First-principles data

Ba$_{2}$NiTeO$_{6}$ (space group R$\bar{3}$m, no. 166) | r2SCAN+U | Te 5p orbital occupancy per atom: 1.2 | VBM-referenced center of mass of the occupied Te 5p partial DOS: -5.26 eV | O 2p orbital occupancy per atom: 5.2 | VBM-referenced center of mass of the occupied O 2p partial DOS: -2.15 eV
iron(III) vanadate (space group Pnc2, no. 30) | r2SCAN+U | Fe 3d orbital occupancy per atom: 5.6 | VBM-referenced center of mass of the occupied Fe 3d partial DOS: -5.70 eV | V 3d orbital occupancy per atom: 2.8 | VBM-referenced center of mass of the occupied V 3d partial DOS: -3.73 eV | O 2p orbital occupancy per atom: 4.9 | VBM-referenced center of mass of the occupied O 2p partial DOS: -2.83 eV
CoGeOSe (space group Pca2$_{1}$, no. 29) | r²SCAN | O 2p orbital occupancy per atom: 5.0 | VBM-referenced center of mass of the occupied O 2p partial DOS: -4.66 eV | Se 4p orbital occupancy per atom: 4.7 | VBM-referenced center of mass of the occupied Se 4p partial DOS: -3.17 eV
KTlZrF$_{6}$ (space group P$\bar{3}$1c, no. 163) | r²SCAN | Zr 4d orbital occupancy per atom: 1.5 | VBM-referenced center of mass of the occupied Zr 4d partial DOS: -3.48 eV | F 2p orbital occupancy per atom: 5.6 | VBM-referenced center of mass of the occupied F 2p partial DOS: -2.48 eV
Sc$_{4}$NiPd (space group F$\bar{4}$3m, no. 216) | r²SCAN | Sc 3d orbital occupancy per atom: 1.9 | DOS-weighted average of E − E$_{F}$ over occupied Sc 3d states: -1.32 eV | Ni 3d orbital occupancy per atom: 8.9 | DOS-weighted average of E − E$_{F}$ over occupied Ni 3d states: -2.18 eV | Pd 4d orbital occupancy per atom: 9.3 | DOS-weighted average of E − E$_{F}$ over occupied Pd 4d states: -3.34 eV
Ba$_{2}$AuSb$_{2}$ (space group C2/m, no. 12) | r2SCAN+rVV10 | Sb 5p orbital occupancy per atom: 4.4 | DOS-weighted average of E − E$_{F}$ over occupied Sb 5p states: -2.44 eV
CeGdH$_{2}$Br$_{4}$ (space group P$\bar{6}$m2, no. 187) | r2SCAN+rVV10 | H 1s orbital occupancy per atom: 1.1 | VBM-referenced center of mass of the occupied H 1s partial DOS: -3.72 eV | Br 4p orbital occupancy per atom: 5.3 | VBM-referenced center of mass of the occupied Br 4p partial DOS: -3.86 eV
Ag$_{6}$ReBr$_{12}$ (space group R$\bar{3}$, no. 148) | r2SCAN+rVV10 | Ag 4d orbital occupancy per atom: 9.8 | DOS-weighted average of E − E$_{F}$ over occupied Ag 4d states: -2.79 eV | Re 5d orbital occupancy per atom: 5.2 | DOS-weighted average of E − E$_{F}$ over occupied Re 5d states: -3.27 eV | Br 4p orbital occupancy per atom: 5.4 | DOS-weighted average of E − E$_{F}$ over occupied Br 4p states: -2.72 eV